* InAlO3 (space group #161): SevenNet-0 (machine-learned potential) lowest optical phonon at the zone centre (negative if imaginary) 138.3 cm⁻¹
* Cu2HfWO6 (space group #148): PET-MAD-S 1.6 (machine-learned potential) lowest optical phonon at the zone centre (negative if imaginary) 87.43 cm⁻¹
* rock-salt ZrN (space group #225), -3% biaxial strain parallel to (001): MACE-MPA-0 (machine-learned potential) lowest optical phonon at the zone centre (negative if imaginary) 398.5 cm⁻¹
* MoW3S8 (space group #160): PBE+D3(BJ) lowest optical phonon at the zone centre (negative if imaginary) 130.8 cm⁻¹, mean electronic relative permittivity 12.08, long-wavelength refractive index (mean over directions) 3.476
* WZ InAs, +1% biaxial strain parallel to (11-20): GFN1-xTB (tight binding) lowest optical phonon at the zone centre (negative if imaginary) 17.02 cm⁻¹
* GeSi2 (space group #12), -1.5% biaxial strain parallel to (001): DFT-PBEsol lowest optical phonon at the zone centre (negative if imaginary) 93.59 cm⁻¹
* CaAu2Si2 (space group #139), at the lattice parameters of CaNi2Si2: DFT-PBEsol lowest optical phonon at the zone centre (negative if imaginary) 88.27 cm⁻¹
* Zr2Fe4SnC (space group #123): PET-OMat-S (machine-learned potential) lowest optical phonon at the zone centre (negative if imaginary) -308.5 cm⁻¹
* RhAl3 (space group #221): WC lowest optical phonon at the zone centre (negative if imaginary) 136.6 cm⁻¹
* wurtzite InSb: DFT-PBEsol lowest optical phonon at the zone centre (negative if imaginary) 27.27 cm⁻¹
* LiFeP (space group P4/nmm), +3% uniaxial strain along [001]: vdW-DF2 lowest optical phonon at the zone centre (negative if imaginary) 207.4 cm⁻¹
* Mg4PI5 (space group #189): optB88-vdW lowest optical phonon at the zone centre (negative if imaginary) -124.3 cm⁻¹
* In5AlN4P2 (space group #8): MACE-MPA-0+D3(BJ) (machine-learned potential) lowest optical phonon at the zone centre (negative if imaginary) 52.20 cm⁻¹
* InGaAlSb3 (space group P3m1), +3.6% uniaxial strain along [11-20], other dimensions held: MACE-MPA-0 (machine-learned potential) lowest optical phonon at the zone centre (negative if imaginary) 40.03 cm⁻¹
* calcite-type CrBO3: DFT-r2SCAN lowest optical phonon at the zone centre (negative if imaginary) 274.9 cm⁻¹
* KLaTi2O6 (space group #38), -2% strain applied along the [001] axis: DFT-PBE lowest optical phonon at the zone centre (negative if imaginary) -63.59 cm⁻¹, mean electronic relative permittivity 6.337, long-wavelength refractive index (mean over directions) 2.517
* MgGeN2 (space group #156), +0.5% biaxial strain parallel to (0001): PET-MAD-S 1.6 (machine-learned potential) lowest optical phonon at the zone centre (negative if imaginary) 173.4 cm⁻¹
* MgZnF4 (space group #65): DFT-PBE (remark: doubtful) lowest optical phonon at the zone centre (negative if imaginary) 78.42 cm⁻¹
* hexagonal K3Bi (space group #194), at the lattice parameters of K3Sb: revPBE lowest optical phonon at the zone centre (negative if imaginary) 28.59 cm⁻¹
* Zr2GeSiS2 (space group P-4m2), -0.8% biaxial strain in the (001) plane: DFT-PBEsol lowest optical phonon at the zone centre (negative if imaginary) 131.6 cm⁻¹
* LiInTe2 (space group #156), +0.75% biaxial strain parallel to (0001): PW91 lowest optical phonon at the zone centre (negative if imaginary) 29.53 cm⁻¹
* Ni2In3 (space group #164), -2% biaxial strain parallel to (0001): PET-OMat-S (machine-learned potential) lowest optical phonon at the zone centre (negative if imaginary) 107.6 cm⁻¹
* PdPt2Ni (space group Pmmm): EAM (force field) lowest optical phonon at the zone centre (negative if imaginary) 72.31 cm⁻¹
* IrCu (space group #187), +2.25% biaxial strain parallel to (0001): DFT-PBE lowest optical phonon at the zone centre (negative if imaginary) 98.17 cm⁻¹